DFT results

Calculations on HfCl4 adsorbed on a full inhibitor layer of (dimethylamino)trimethylsilane (bound by SiMe3(NMe2) + H* → SiC3H9* + C2H7N; 2.8 per nm²), less one molecule per cell, on amorphous SiO2 with 4.1 OH per nm² (1.45 nm² cell) with transition-state theory on HSE06-D3(BJ)//r2SCAN+rVV10 (remark: not checked against measurements; one patch of a glass that a learned potential made; the slab has a lower form; with estimated vibrations) yield an E$_a$(molecular desorption, 250 °C) in the Arrhenius rate law of 0.97 eV, a common logarithm of k$_{des}$ in s⁻¹ for the molecularly adsorbed species leaving intact at 150 °C of 5.8, a common logarithm of k$_{des}$ in s⁻¹ for the molecularly adsorbed species leaving intact at 250 °C of 8.0 and a common logarithm of k$_{des}$ in s⁻¹ for the molecularly adsorbed species leaving intact at 350 °C of 9.5.

Calculations on the reaction Mo(CO)6(g) + 2 SiCl4(g) + 4 H2(g) → MoSi2(s) + 6 CO(g) + 8 HCl(g) with ωB97M-V with measured sublimation enthalpies and rev-vdW-DF2's formation energy of the solid (remark: this method missed its lab check) yield an enthalpy of reaction at 298 K of 6.85 eV.

With DFT (r2SCAN), we obtain for a Zn atom (bonded to 4 O; 3.10 Å from the defect) at interstitial H (charge +1; as a hydroxyl; nearest metals Ga at 2.5 Å, Zn at 2.7 Å, In at 2.9 Å, Ga at 3.0 Å and In at 3.0 Å) in InGaZnO$_4$ (amorphous, low density, 5.24 g/cm³) (remark: not checked against measurements; a learned potential made the glass; without the cell's charged background, about 0.2 eV higher per unit of positive charge; with the core hole its sign may differ) an initial-state ΔBE(Zn 1s) vs. the Zn mean in the defect-free film of 0.14 eV and an initial-state Zn 1s core-level binding energy shift relative to the same atom in the defect-free structure of 0.05 eV.

With rev-vdW-DF2//r2SCAN+rVV10, we obtain for the reaction P (adatom) + Sb (top layer) → P (top layer) + Sb (adatom) (an adatom's exchange into the top layer) on clean GaSb(110) (1.58 nm² cell) (remark: not checked against measurements) a reaction energy (negative = exothermic) of -0.26 eV.

With RPBE + Boltzmann transport, we obtain for SrPt3Al2 (space group P6/mmm) (remark: the same calculation in r2SCAN missed its lab check; the lattice has imaginary phonons at 295 K in one or more functionals) a phonon-limited electrical resistivity along a at 673 K of 67.2 uOhm cm, a c-axis phonon-limited resistivity at 673 K of 13.2 uOhm cm and an orientationally averaged phonon-limited resistivity at 673 K of 28.4 uOhm cm.

Calculations on the gas-phase dissociative ionization e⁻ + RuMeF2 → RuF2⁺ + CH3 + 2 e⁻ with B2GP-PLYP-D3(BJ)//ωB97X-D3(BJ) (remark: not checked against measurements) yield a thermodynamic threshold (T = 0 K) of 12.36 eV.

With DFT (PBEsol), we obtain for migration of the Si$_{Al}$–Va$_{Al}$ pair in θ-aluminium oxide (space group C2/m, No. 12) (path: the lowest for long-range travel along one line, charge -2) (remark: a rival form or path lies close; not checked against measurements) a lowest principal value of the elastic dipole difference, saddle point minus orientation-averaged ground state (positive = expansive) of -9.7 eV, a ΔP$_2$ (ΔP$_1$ ≤ ΔP$_2$ ≤ ΔP$_3$), principal values of the saddle-point elastic dipole minus the orientation-averaged ground-state dipole, positive = expansive of -3.8 eV and a largest principal value of the saddle-point elastic dipole tensor relative to the orientationally averaged ground-state dipole tensor (positive for lattice expansion) of 13.6 eV.

With vdW-DF2, we obtain for Hf(NEtMe)4 adsorbed on W(110), with half a layer of O in threefold hollows (2×1) (coverage 0.59 per nm², intact) (remark: partly dissociated, with a bond stretched by over 18%; at best metastable, as a reacted form is lower in r2SCAN+rVV10) a length of the shortest adsorbate-to-surface Hf-O bond of 2.32 Å.

With r2SCAN-D4//ωB97X-D3(BJ), we obtain for dissociative ionization of gaseous ZrCl$_3$(OCH$_2$CF$_3$) by electron impact to give rearranged ZrCl$_2$(OCH$_2$CF$_3$)⁺, neutral Cl and 2 outgoing electrons (remark: not checked against measurements) a thermodynamic threshold (T = 0 K) of 11.75 eV.

Calculations on adsorbed cyclo[CCHCHCHCH] on the Si-terminated TaSi$_2$(10$\bar{1}$2) surface with rev-vdW-DF2 (remark: this method missed its lab check) yield a formation energy w.r.t. CH$_4$(g) + H$_2$(g) of 5.28 eV.

Calculations on a β-Ga$_2$O$_3$(100) slab in vacuum (6 cation layers, bulk space group C2/m) (indexed on a 12.2 × 3.0 × 5.8 Å cell, bare) with r2SCAN+rVV10 (remark: not checked against measurements; the k-mesh can miss a band edge) yield an E$_{ea}$ relative to the bulk conduction-band edge (mean of both sides) of 4.39 eV.

Calculations on the reaction Al(NMe2)2* + F* + Ga(NMe2)3(g) → Al(NMe2)3* + GaF(NMe2)2(g) at a top Al atom (originally bonded to 5 F) on α-AlF3(01-12) at its fivefold site (1.92 nm² cell) with HSE06-D3(BJ)//r2SCAN+rVV10 (remark: not checked against measurements; a state may be metastable) yield an energy change on ligand uptake of 0.58 eV.

With r2SCAN on r2SCAN+rVV10 geometries, we obtain for a surface Cu atom (bonded to 9 Cu, and to As of the adsorbate; 0.1 Å above the adsorbate-free surface's top heavy atom) beside intact adsorbed AsH3 on pristine Cu(111) (coverage 1.14 per nm²) an initial-state Bader charge of Cu (no core hole) of 0.01 e and a final-state partial charge on Cu from Bader analysis, including the charge of the core hole of 0.52 e.

With binary-encounter-Bethe (BEB) theory on Hartree-Fock orbitals with an ωB97M-V threshold, we obtain for gaseous Mo(O)HCl (name: chlorohydridooxomolybdenum) (remark: not checked against measurements; Hartree-Fock's electronic state may differ from DFT's) an electron-impact total ionization cross section (TICS) at 10 eV of 0.0187 Å², an electron-impact total ionization cross section (TICS) at 12 eV of 0.163 Å², an electron-impact total ionization cross section (TICS) at 15 eV of 0.966 Å², an electron-impact total ionization cross section (TICS) at 20 eV of 3.04 Å², an electron-impact total ionization cross section (TICS) at 30 eV of 5.86 Å² and an electron-impact total ionization cross section (TICS) at 50 eV of 8.15 Å².

With optB88-vdW//rev-vdW-DF2, we obtain for CH$_3$CO* → CH$_3$C* + O* on Co(0001) (remark: the same calculation in rev-vdW-DF2 missed its lab check) an E$_a$ from the adsorbed reactant of 0.65 eV.

With a collision-limit estimate on CCSD(T)//PBE0-D3(BJ), we obtain for the gas-phase reaction Rh(Me-amd)(cod) → Rh(cod) + Me-amd (Me-amd: N,N'-dimethylacetamidinato, cod: 1,5-cyclooctadiene) (remark: not checked against measurements; the program warned about an electronic state) an upper-bound log10 k(p→∞) at 200 °C, with k in s⁻¹ of -25.2, an upper-bound log10 k(p→∞) at 300 °C, with k in s⁻¹ of -17.2 and an upper-bound log10 k(p→∞) at 400 °C, with k in s⁻¹ of -11.5.

With PBEsol + Landauer transport, we obtain for C guest atoms at the symmetric (11$\bar{2}$4)[1$\bar{1}$00] tilt boundary of hcp Ru (interstitial, 1.55 solute atoms per nm²) (remark: the same calculation in r2SCAN missed its lab check on pure metals' clean boundaries; may not be converged) a change in specific resistance relative to the clean grain boundary of -0.092 fΩ m², a specific resistance of 0.649 fΩ m², a mean electron reflectance of 53.2 % and an areal Landauer conductance of 0.8198 ×10¹⁵ S/m².

With r2SCAN+rVV10//rev-vdW-DF2, we obtain for PF adsorbed on Ni/Si-terminated NiSi(010) (axes b < a < c) (remark: the same calculation in rev-vdW-DF2 missed its lab check) an energy of formation from HF(g), PH$_3$(g) and H$_2$(g) of -1.86 eV.

Calculations on a free-standing (111) film of 4 cation layers cut from polar orthorhombic (Pca21) ZrO2 (polar axis c, with 4 H2O taken up on each face and 1 × (H⁺ taken off on the positive face and H⁺ added on the negative face) per 46 Å² cell) with r2SCAN+rVV10 (remark: not checked against measurements) yield an average bond length of 3-fold coordinated O at the positive polar surface of 2.14 Å, a ⟨q$_{Bader}$⟩ of O_3c at the positive polar surface of -1.31 e, an average bond length of 4-fold coordinated O at the positive polar surface of 2.20 Å, a ⟨q$_{Bader}$⟩ of O_4c at the positive polar surface of -1.34 e, an average cation–OH bond length for 1-fold coordinated OH on the positive polar surface of 2.12 Å and a mean q$_{Bader}$ of OH bound to 1 cation (P+ surface) of -0.70 e.

Calculations on RhF$_3$* → RhF$_2$* + F* on Rh(111) with rev-vdW-DF2 (remark: this method missed its lab check; the saddle is mainly another motion than the bond's breaking) yield an E$_a$ from the adsorbed reactant of 0.50 eV.

Calculations on the reaction Ir(EtCp)(cod)* → Ir(cyclo[C(CHCH3)CHCHCHCH])(cod)* + H* on Ir(111) (cod: 1,5-cyclooctadiene) with harmonic transition-state theory on optB88-vdW//rev-vdW-DF2 (remark: the same calculation in rev-vdW-DF2 missed its lab check on barriers) yield a base-10 logarithm of the forward reaction rate constant in s⁻¹ at 200 °C of 7.4, a base-10 logarithm of the forward reaction rate constant in s⁻¹ at 300 °C of 8.3, a base-10 logarithm of the forward reaction rate constant in s⁻¹ at 400 °C of 9.0, a log10 of the reverse rate constant in s⁻¹ at 300 °C, per site at unit coverages of -14.8 and a common logarithm of the reaction probability per molecule striking the surface from the gas at 300 °C of 0.0.

With PBEsol ΔSCF on r2SCAN+rVV10 geometries, we obtain for an O atom (bonded to Mo) of intact adsorbed MoO2Cl2 on bare, unpassivated (10$\bar{1}$0) AlN (coverage 1.08 per nm²) (remark: not checked against measurements; partly dissociated, with a bond stretched by over 18%; at best metastable, as a reacted form is lower; less sure, as electrons probably drifted into a level that the hole pulls down) an O 1s binding energy minus that of O bonded to Mo in gaseous MoO$_2$Cl$_2$ of -2.17 eV.

With r2SCAN+rVV10, we obtain for initially unpassivated aluminum (110) surface with oxygen adsorbed to an areal density of 26.7 atoms/nm² (0.90 nm² cell) (remark: a rebuilt layer, which a real surface needn't reach) a mean QTAIM (Bader) atomic charge in the starting surface, surface Al subsequently bonded to 3 added O of 0.00 e, a mean interatomic distance, prior to modification, along the Al–Al back bonds that stay intact, for surface Al binding 3 added O of 2.819 Å and an average length of the unbroken Al–Al back bonds after surface modification, for surface Al atoms with 3 added O attached of 2.893 Å.

With optB88-vdW//rev-vdW-DF2, we obtain for the surface reaction SiN(CH$_3$)$_2$* → N(CH$_3$)$_2$* + Si* on the Ni-terminated δ-Ni$_2$Si(100) surface (axes b < a < c) (remark: the same calculation in rev-vdW-DF2 missed its lab check) an E$_a$ from the adsorbed reactant of 0.84 eV.

With DFT (r2SCAN), we obtain for an In atom (bonded to 4 O; 3.34 Å from the defect) at an O vacancy (charge 0; the missing O was bonded to 3 In; nearest metals In at 1.4 Å, In at 2.1 Å, In at 2.4 Å, In at 3.3 Å and In at 3.3 Å) in non-crystalline In-Zn oxide of metal composition In:Zn = 2:1 (remark: not checked against measurements; a learned potential made the glass; with the core hole its sign may differ) an initial-state ΔBE(In 1s) vs. the In mean in the defect-free film of 0.39 eV and an initial-state In 1s core-level binding energy shift relative to the same atom in the defect-free structure of 0.01 eV.

With r2SCAN+rVV10, we obtain for a shorted capacitor of wurtzite AlN (0001) between NbO2-ended SrNbO3(001) electrodes (8 cation planes thick, cubic perovskite SrNbO3 strained to fit the film, abrupt single-domain model, planes counted from the interface that the polarization points away from) (remark: not checked against measurements; the electrode is strained by up to 5.7%; an electrode reconstructed) a mean Bader charge per cation in cation plane 1 of 2.38 e, a mean Bader charge per cation in cation plane 2 of 2.39 e, a mean Bader charge per cation in cation plane 3 of 2.40 e, a mean Bader charge per cation in cation plane 4 of 2.39 e, a mean Bader charge per cation in cation plane 5 of 2.40 e and a mean Bader charge per cation in cation plane 6 of 2.40 e.

Calculations on Cl substituting for W at the (211) twin boundary in C11b WSi2 (one solute atom per 0.85 nm²) with DFT (r2SCAN) (remark: not checked against measurements) yield a Δ(2γ_int) per solute atom in the Rice-Wang model, solute at its most stable site on either fracture surface (negative = embrittling) of -5.17 eV, a change in work of separation per unit area (solute at its most stable site on either fracture surface) of -0.97 J/m2 and a fracture-surface segregation energy, lowest over the sites of both surfaces, relative to substitutional solute in bulk WSi$_2$ (negative = attractive) of -7.52 eV.

Calculations on the gas-phase dissociation ZrCl2(OMe) → ZrCl(OMe) + Cl with PBE0-D3(BJ)//ωB97X-D3(BJ) (remark: not checked against measurements; a ground state's spin is unsure) yield a bond dissociation energy (BDE) at 0 K of 5.32 eV.

Calculations on the ion-pair channel e⁻ + SnO(OH)$_2$(g) → SnO(OH)⁺(g, rearranged) + OH⁻(g) + e⁻ with ωB97M-V//ωB97X-D3(BJ) (remark: not checked against measurements) yield a thermodynamic threshold (T = 0 K) of 9.88 eV.

With HSE06 on r2SCAN geometries, we obtain for an O atom (bonded to 3 In and 1 Zn; 2.74 Å from the defect) at an O vacancy (charge 0; the missing O was bonded to 2 In and 1 Zn; nearest metals In at 1.7 Å, Zn at 1.7 Å, In at 1.8 Å, Zn at 3.4 Å and Zn at 3.5 Å) in non-crystalline In-Zn oxide of metal composition In:Zn = 1:1 (remark: such values missed their lab check; a learned potential made the glass) a ¹⁷O quadrupole coupling constant (C_Q) of 4.69 MHz.

With HSE06 + one-dimensional multiphonon theory, we obtain for Os substituting for Si in β-trisilicon tetranitride (net spin 1 μB at charge -1 and 0 μB at charge -2, in a metastable form at charge -2) (remark: one charge is never the lowest (negative U); a lower electronic state was found; depends on where the coupling is taken; such values missed their lab check badly, and real capture can be far faster) a direct MPE electron capture cross section at 300 K (initial charge -1) of 3.1e-18 cm², a direct MPE electron capture cross section at 150 K (initial charge -1) of 3.6e-19 cm², a direct MPE electron capture cross section at 450 K (initial charge -1) of 9.3e-18 cm², a nonradiative electron capture coefficient at 300 K, direct multiphonon emission, for a center initially in charge state -1 of 4.3e-11 cm³/s and an activation energy of the electron capture cross-section near 300 K, charge state -1 of 0.07 eV.

Calculations on a shorted MIM capacitor with a wurtzite GaN(0001) dielectric and Cr(110) electrodes (8 cation planes thick, bcc Cr strained to fit the film, single domain) with r2SCAN+rVV10 (remark: this method missed its lab check; an interface reacted; sensitive to spin; carriers spilled into the film in r2SCAN+rVV10, so barriers and fields reflect a pinned band edge, not the interface; includes any change in the interface's bonding) yield a ferroelectric modulation of the electron barrier height (polarisation away from minus towards the electrode) of -1.53 eV, a change in electron Schottky barrier height on polarization reversal, scaled to a thick film (P away from minus toward the electrode) of -1.44 eV and an effective interfacial screening length of -0.048 Å.